{"compound": "Al10Cu2Rh3Pt", "space_group": "Amm2", "method": "PET-MAD-S 1.6 (machine-learned potential)", "frequency of the lowest Γ-point optical mode (negative values denote imaginary frequencies) [cm^-1]": -57.40}
{"compound": "AgCo2Nb", "space_group": "Fm-3m", "method": "PET-OMat-S (machine-learned potential)", "frequency of the lowest Γ-point optical mode (negative values denote imaginary frequencies) [cm^-1]": 177.6}
{"compound": "HfVCrN3", "space_group": "P3m1", "method": "SevenNet-0 (machine-learned potential)", "frequency of the lowest Γ-point optical mode (negative values denote imaginary frequencies) [cm^-1]": 77.15}
{"compound": "Ni4Co3Fe2", "space_group": "C2/m", "method": "SevenNet-0 (machine-learned potential)", "frequency of the lowest Γ-point optical mode (negative values denote imaginary frequencies) [cm^-1]": 93.19}
{"compound": "C10H24Cu2N4O8", "space_group": "P-1", "method": "r2SCAN+D3(BJ)", "remark": "not the ground state", "frequency of the lowest Γ-point optical mode (negative values denote imaginary frequencies) [cm^-1]": 54.59}
{"compound": "L21 Ir2MnSi", "method": "GGA-PBEsol", "frequency of the lowest Γ-point optical mode (negative values denote imaginary frequencies) [cm^-1]": 136.2}
{"compound": "CuB2SiO6", "space_group": "R-3", "method": "CHGNet 0.3.0 (machine-learned potential)", "frequency of the lowest Γ-point optical mode (negative values denote imaginary frequencies) [cm^-1]": 154.6}
{"compound": "Sr2Pd3CdBi4", "space_group": "P-4m2", "method": "PET-MAD-S 1.6 (machine-learned potential)", "frequency of the lowest Γ-point optical mode (negative values denote imaginary frequencies) [cm^-1]": -34.13}
{"compound": "C3H6Cl6Si3", "space_group": "P-1", "system": "at 1 gigapascals", "method": "HSE06+D3(BJ)", "remark": "doubtful: the cell isn't fully relaxed", "frequency of the lowest Γ-point optical mode (negative values denote imaginary frequencies) [cm^-1]": 47.84}
{"compound": "LuGa2Al2", "space_group": "I4/mmm", "method": "GGA-PBEsol", "frequency of the lowest Γ-point optical mode (negative values denote imaginary frequencies) [cm^-1]": 84.14}
{"compound": "Sn3In2Cu3", "space_group": "R-3m", "method": "DFT-LDA", "frequency of the lowest Γ-point optical mode (negative values denote imaginary frequencies) [cm^-1]": -72.96}
{"compound": "Ga2La", "space_group": "P6/mmm", "system": "uniaxial [1-100] strain of -1%", "method": "HISS", "frequency of the lowest Γ-point optical mode (negative values denote imaginary frequencies) [cm^-1]": 73.48}